First-principles data

| compound | theory | remark | result |
|---|---|---|---|
| Cu(111) grown on AuSn(10-11), fit 2 | r2SCAN+rVV10 | - | separation work 2.26 J/m^2; minimum interfacial distance 2.49 Å; contact potential difference Φ(film) − Φ(substrate) 0.415 eV |
| RbCl(110) grown on NaInS2(10-14) | r2SCAN+rVV10 | - | separation work 0.310 J/m^2; minimum interfacial distance 2.84 Å; interface dipole potential step ΔV -1.06 eV |
| ScSe(100) grown on Ba2CaWO6(110) | r2SCAN+rVV10 | this method failed a lab check: work of separation | separation work 0.859 J/m^2 |
| CoB(001) grown on GdGaO3(110) | r2SCAN+rVV10 | this method failed a lab check: work of separation | separation work 1.86 J/m^2 |
| P42/mnm ZnF2(110) on P42/mnm MgF2(110) | r2SCAN+rVV10 | - | separation work 1.63 J/m^2; minimum interfacial distance 1.97 Å; interface dipole potential step ΔV 0.0715 eV |
| NaF(100) grown on K2PtCl4(111), fit 2 | r2SCAN+rVV10 | - | separation work 0.142 J/m^2; minimum interfacial distance 2.63 Å; interface dipole potential step ΔV -0.742 eV |
| SrSnO3(010) grown on Ba2MgWO6(100) | r2SCAN+rVV10 | - | separation work 2.84 J/m^2; minimum interfacial distance 2.03 Å; interface dipole potential step ΔV 2.26 eV |
| Fm-3m SrO(100) on P63/mmc SrIn2P2(0001) | r2SCAN+rVV10 | - | separation work 0.759 J/m^2; minimum interfacial distance 2.18 Å; interface dipole potential step ΔV -2.84 eV |
| CaHCl(001) grown on CuBSe2(101) | r2SCAN+rVV10 | - | separation work 0.241 J/m^2; minimum interfacial distance 2.46 Å; interface dipole potential step ΔV -0.509 eV |
| Pnma MoO3(100) on P63mc InN(10-10) | r2SCAN+rVV10 | - | separation work 0.542 J/m^2; minimum interfacial distance 2.25 Å; interface dipole potential step ΔV 1.42 eV |
| InP(110) grown on TlBiS2(10-14), fit 2 | r2SCAN+rVV10 | - | separation work 0.741 J/m^2; minimum interfacial distance 2.57 Å; interface dipole potential step ΔV 0.733 eV |
| CaF2(111) grown on Na2Te(111) | r2SCAN+rVV10 | - | separation work 0.259 J/m^2; minimum interfacial distance 2.27 Å; interface dipole potential step ΔV -0.0537 eV |
| BaNb4O6(001) grown on CuAl(11-2), fit 3 | r2SCAN+rVV10 | - | separation work 1.43 J/m^2; minimum interfacial distance 1.89 Å; contact potential difference Φ(film) − Φ(substrate) -1.11 eV |
| KF(100) grown on SrSiO3(11-1) | r2SCAN+rVV10 | - | separation work 0.431 J/m^2; minimum interfacial distance 2.38 Å; interface dipole potential step ΔV -1.34 eV |
| CuSe2(010) grown on BaF2(111) | r2SCAN+rVV10 | this method failed a lab check: work of separation | separation work 0.270 J/m^2 |
| RbSmS2(0001) grown on Ge2Sb2Te5(0001) | r2SCAN+rVV10 | - | separation work 0.226 J/m^2; minimum interfacial distance 3.81 Å; interface dipole potential step ΔV -1.96 eV |